DFT results

compound, case, functional, remark, initial-state In 1s binding-energy shift (relative to its element's mean in the defect-free film) [eV], initial-state In 1s binding-energy shift (relative to the same atom without the defect) [eV]
a-InGaZnO (In:Ga:Zn = 3:2:1), "In atom (bonded to 5 O and 1 H; to 5 O without the defect; 1.85 Å from the defect) at an O vacancy holding two H (charge 0; as two H on metals; the missing O was bonded to 2 In, 1 Ga and 1 Zn; nearest metals Zn at 1.7 Å, Ga at 2.0 Å, In at 2.8 Å, In at 2.8 Å and In at 3.2 Å)", r2SCAN, not checked against measurements; a learned potential made the glass; includes a lasting rearrangement of the glass; with the core hole its sign may differ, 0.06, -0.05